Computed values

Calculations on AgCuZnSiTe4 (space group I-4) with HSE06+D3 yield a calculated electronic band gap of 1.77 eV.
With r²SCAN, we obtain for V4GaSnC2 (space group Pmmn, no. 59) a magnetic moment per atom of 0.00 Bohr magnetons per atom.
With r²SCAN, we obtain for Ta11Cr4 (space group P42/mnm, no. 136) a maximum local moment m_max of 2.11 μ_B, a saturation magnetization of 0.00 T, an absolute value of the spin polarization at E_F of 0.00 % and an energy of the lowest non-ferromagnetic order relative to the ferromagnetic state of -65 meV per magnetic atom.
With r²SCAN, we obtain for the (111) surface of Ga15CrSi16O48 (space group Cm) a surface formation energy of 1.20 J/m^2.
Calculations on ordered Ba0.4375Sr0.5Ca0.0625O2 (space group P1, no. 1) with r²SCAN0 yield a heat of formation of -2.04 eV/atom.
Calculations on In7OsV8O32 (space group C2/m, no. 12) with HSE yield a mass density of 4.92 g/cc and an energy relative to competing phases of 16 meV/atom.
With HSE, we obtain for KSn(SO4)F (space group P-1, no. 2) a calculated electronic band gap of 5.10 eV.
Calculations on Ba2IrO4 (space group I4/mmm, no. 139) with r²SCAN yield a mass density of 8.20 g/cc, an energy relative to competing phases of 14 meV/atom, a cohesive energy of 5.35 eV/atom and a DOS at the Fermi level of 0.38 per eV per atom.
With r²SCAN, we obtain for trirutile iron tellurate a mass density of 5.75 g/cc, an energy relative to competing phases of -74 meV/atom and a cohesive energy of 4.61 eV/atom.
Calculations on Fe2(C2O4)(HPO4)2·2H2O (space group P-1, no. 2) with r²SCAN+rVV10 yield a maximum local moment m_max of 3.89 μ_B, a saturation magnetization of 0.00 T and an energy of the lowest non-ferromagnetic order relative to the ferromagnetic state of -18 meV per magnetic atom.
With r²SCAN+rVV10, we obtain for Pb4Sn11WTe16 (space group I4/mmm) a bulk modulus K of 38 GPa.
Calculations on Ta2VC3 (space group P-3m1, no. 164) with r²SCAN yield a shear elastic modulus of 222 GPa and a Young's modulus of elasticity of 533 GPa.